| Formula | Case | Theory | Remark | Energy relative to adsorbed Cl [eV] |
|---|---|---|---|---|
| interstitial Cl atom beneath the TaSi2(10-12) surface with Si termination | Cl: 1.0 at./nm², strongest-binding site ≤ 2.15 Å deep | r2SCAN+rVV10 on rescaled rev-vdW-DF2 geometries | the same calculation in rev-vdW-DF2 missed its lab check on pure metals; a host atom moved far off its site; metastable, as a structure with a displaced host atom lies over 1 eV lower; reference state: a host atom moved far off its site | 7.05 |